Calculated properties

Crystal  Case  Theory  Remark  Result
isolated system of one neutral helium atom and one neutral fluorine atom  state: lowest found, energy reference: free atoms  scalar-relativistic r²SCAN  not checked against measurements  E$_{int}$ at R = 1.2 Å 2.136 eV; E$_{int}$ at R = 1.3 Å 1.375 eV; E$_{int}$ at R = 1.4 Å 0.881 eV; E$_{int}$ at R = 1.5 Å 0.561 eV; E$_{int}$ at R = 1.6 Å 0.354 eV; E$_{int}$ at R = 1.8 Å 0.135 eV
isolated system of one neutral sulfur atom and one neutral bismuth atom  state: lowest found, energy reference: free atoms  scalar-relativistic LDA  not checked against measurements  E$_{int}$ at R = 0.7 Å 654.5 eV; E$_{int}$ at R = 0.8 Å 398.4 eV; E$_{int}$ at R = 0.9 Å 249.5 eV
isolated system of one neutral iron atom and one neutral zirconium atom  state: lowest found, energy reference: free atoms  scalar-relativistic MP2  not checked against measurements  E$_{int}$ at R = 0.35 Å 4626.0 eV; E$_{int}$ at R = 0.4 Å 3215.6 eV; E$_{int}$ at R = 0.45 Å 2306.2 eV; E$_{int}$ at R = 0.5 Å 1683.4 eV; E$_{int}$ at R = 0.6 Å 946.3 eV; E$_{int}$ at R = 0.7 Å 525.0 eV
isolated system of one neutral niobium atom and one neutral ruthenium atom  state: lowest found, energy reference: free atoms  scalar-relativistic r²SCAN  not checked against measurements  E$_{int}$ at R = 0.3 Å 10709.0 eV; E$_{int}$ at R = 0.35 Å 7303.2 eV; E$_{int}$ at R = 0.4 Å 5154.8 eV; E$_{int}$ at R = 0.45 Å 3616.4 eV; E$_{int}$ at R = 0.5 Å 2611.7 eV; E$_{int}$ at R = 0.6 Å 1474.6 eV
an isolated pair of neutral Ar and Cd atoms  lowest electronic state found, relative to the separate atoms  scalar-relativistic LDA  not checked against measurements  E$_{int}$ at R = 0.7 Å 538.1 eV; E$_{int}$ at R = 0.8 Å 321.2 eV; E$_{int}$ at R = 0.9 Å 199.5 eV; E$_{int}$ at R = 1 Å 129.2 eV; E$_{int}$ at R = 1.1 Å 86.35 eV; E$_{int}$ at R = 1.2 Å 58.71 eV
isolated system of one neutral nitrogen atom and one neutral mercury atom  state: lowest found, energy reference: free atoms  scalar-relativistic CCSD(T)  not checked against measurements  E$_{int}$ at R = 0.5 Å 884.7 eV; E$_{int}$ at R = 0.6 Å 490.9 eV; E$_{int}$ at R = 0.7 Å 280.4 eV; E$_{int}$ at R = 0.8 Å 165.9 eV; E$_{int}$ at R = 0.9 Å 101.2 eV; E$_{int}$ at R = 1 Å 62.85 eV
an isolated pair of neutral Mg and Al atoms  lowest electronic state found, relative to the separate atoms  scalar-relativistic MP2  not checked against measurements  E$_{int}$ at R = 2.4 Å 0.129 eV; E$_{int}$ at R = 2.6 Å -0.170 eV
an isolated pair of neutral P and Pt atoms  lowest electronic state found, relative to the separate atoms  scalar-relativistic r²SCAN  not checked against measurements; lacks spin-orbit coupling, which matters here  E$_{int}$ at R = 1 Å 123.3 eV; E$_{int}$ at R = 1.1 Å 75.06 eV; E$_{int}$ at R = 1.2 Å 45.04 eV; E$_{int}$ at R = 1.3 Å 25.99 eV; E$_{int}$ at R = 1.4 Å 13.92 eV; E$_{int}$ at R = 1.5 Å 6.240 eV
an isolated pair of neutral S and Y atoms  lowest electronic state found, relative to the separate atoms  scalar-relativistic r²SCAN  not checked against measurements  E$_{int}$ at R = 1.1 Å 77.23 eV; E$_{int}$ at R = 1.2 Å 50.27 eV; E$_{int}$ at R = 1.3 Å 32.83 eV; E$_{int}$ at R = 1.4 Å 20.93 eV; E$_{int}$ at R = 1.5 Å 12.28 eV; E$_{int}$ at R = 1.6 Å 6.039 eV
isolated system of one neutral phosphorus atom and one neutral zinc atom  state: lowest found, energy reference: free atoms  scalar-relativistic Hartree-Fock  not checked against measurements  E$_{int}$ at R = 0.2 Å 8569.0 eV; E$_{int}$ at R = 0.25 Å 5361.5 eV; E$_{int}$ at R = 0.3 Å 3503.1 eV; E$_{int}$ at R = 0.35 Å 2355.3 eV; E$_{int}$ at R = 0.4 Å 1637.3 eV; E$_{int}$ at R = 0.45 Å 1179.9 eV
an isolated pair of neutral Sr and Pt atoms  lowest electronic state found, relative to the separate atoms  scalar-relativistic r²SCAN  not checked against measurements; lacks spin-orbit coupling, which matters here  E$_{int}$ at R = 1.1 Å 146.6 eV; E$_{int}$ at R = 1.2 Å 91.11 eV; E$_{int}$ at R = 1.3 Å 56.37 eV; E$_{int}$ at R = 1.4 Å 34.25 eV; E$_{int}$ at R = 1.5 Å 20.06 eV; E$_{int}$ at R = 1.6 Å 10.96 eV
isolated system of one neutral gold atom and one neutral thallium atom  state: lowest found, energy reference: free atoms  scalar-relativistic CCSD(T)  not checked against measurements; lacks spin-orbit coupling, which matters here  E$_{int}$ at R = 1.2 Å 165.5 eV; E$_{int}$ at R = 1.3 Å 108.6 eV; E$_{int}$ at R = 1.4 Å 71.46 eV; E$_{int}$ at R = 1.5 Å 46.20 eV; E$_{int}$ at R = 1.6 Å 29.06 eV; E$_{int}$ at R = 1.8 Å 10.18 eV